Calculated properties

Compound  System  Theory  Remark  Result
tetragonal (P42/nmc) HfO2 with In on 6.25% of the cation sites and Ta on 6.25% of the cation sites  stress-free, one quasi-random Hf28In2Ta2O64 cell  r2SCAN+rVV10  the tetragonal cell is distorted, and is tetragonal only on average  mean Born effective charge of In 3.60 e; mean Born effective charge of Hf 5.26 e; mean Born effective charge of Ta 6.12 e; mean Born effective charge of O -2.61 e
charge-compensated In-doped tetragonal ZrO2 (P42/nmc) with In on 6.25% of cation sites and vacancies on 1.56% of O sites  in-plane lattice fixed to the polar phase's (111) plane at 0% biaxial strain, most stable orientation of this phase, one Zr30In2O63 special quasirandom structure  r2SCAN+rVV10  -  mean Born effective charge of In 3.64 e; mean Born effective charge of Zr 5.41 e; mean Born effective charge of O -2.69 e
charge-compensated In-doped tetragonal Hf0.5Zr0.5O2 (P42/nmc) with In on 18.8% of cation sites and vacancies on 4.69% of O sites  zero external stress, random alloy modelled by one Hf13Zr13In6O61 SQS  r2SCAN+rVV10  the tetragonal cell is distorted, and is tetragonal only on average; nearer to cubic than to tetragonal  mean Born effective charge of In 3.57 e; mean Born effective charge of Hf 5.20 e; mean Born effective charge of Zr 5.31 e; mean Born effective charge of O -2.59 e
In-doped polar orthorhombic HfO2 (Pca2₁) with In on 6.25% of cation sites and charge-compensating vacancies on 1.56% of O sites  (111) epitaxial film, 0% biaxial strain, alloy modeled by one Hf30In2O63 SQS  r2SCAN+rVV10  -  mean Born effective charge of In 3.61 e; mean Born effective charge of Hf 5.17 e; mean Born effective charge of O -2.58 e
charge-compensated In-doped tetragonal ZrO2 (P42/nmc) with In on 12.5% of cation sites and vacancies on 3.12% of O sites  zero external stress, random alloy modelled by one Zr28In4O62 SQS  r2SCAN+rVV10  -  mean Born effective charge of In 3.59 e; mean Born effective charge of Zr 5.39 e; mean Born effective charge of O -2.67 e
polar orthorhombic (Pca21) HfO2 with In on 3.12% of the cation sites and Nb on 3.12% of the cation sites  zero external stress, random alloy modelled by one Hf30InNbO64 SQS  r2SCAN+rVV10  -  mean Born effective charge of In 3.69 e; mean Born effective charge of Hf 5.21 e; mean Born effective charge of Nb 6.16 e; mean Born effective charge of O -2.60 e
polar orthorhombic (Pca21) HfO2 with In on 6.25% of the cation sites and Nb on 6.25% of the cation sites  zero external stress, random alloy modelled by one Hf28In2Nb2O64 SQS  r2SCAN+rVV10  -  mean Born effective charge of In 3.67 e; mean Born effective charge of Hf 5.23 e; mean Born effective charge of Nb 6.16 e; mean Born effective charge of O -2.59 e
charge-compensated In-doped tetragonal HfO2 (P42/nmc) with In on 18.8% of cation sites and vacancies on 4.69% of O sites  zero external stress, random alloy modelled by one Hf26In6O61 SQS  r2SCAN+rVV10  the tetragonal cell is distorted, and is tetragonal only on average  mean Born effective charge of In 3.56 e; mean Born effective charge of Hf 5.15 e; mean Born effective charge of O -2.54 e